Calculated properties

| formula | functional | work of separation (WoS) [J/m2] | shortest interatomic distance across the interface [Å] | contact potential difference Φ(NbSi2) − Φ(Pt) [eV] |
|---|---|---|---|---|
| NbSi2(0001)/Pt(111) | r2SCAN+rVV10 | 5.25 | 2.34 | -1.69 |